Calculated properties

1. NiGaF6 (space group R-3, rhombohedral): WC net magnetic moment μ 0.12 μ_B/atom
2. MnNi2O6 (space group P-31m): HSE06 net magnetic moment μ 0.33 μ_B/atom
3. HfCuNiAl (space group F-43m, cubic), using the HfPdNiAl cell parameters: MS-PBEl net magnetic moment μ 0.00 μ_B/atom
4. vanadium ditelluride (space group P-6m2, hexagonal), +1% equibiaxial strain in (0001): r²SCAN+rVV10 net magnetic moment μ 0.33 μ_B/atom
5. NaLi2MoF6 (space group R-3, rhombohedral): r2SCAN net magnetic moment μ 0.30 μ_B/atom
6. SrRuTeO6 (space group P312, trigonal), P = 5 GPa: HSE06 net magnetic moment μ 0.22 μ_B/atom
7. FePt2Zn (space group P4/mmm): SOGGA net magnetic moment μ 0.85 μ_B/atom
8. Mn2OsSi (space group Pmmm), +2.4% biaxial strain in the (100) plane: LDA (remark: doubtful) net magnetic moment μ 0.50 μ_B/atom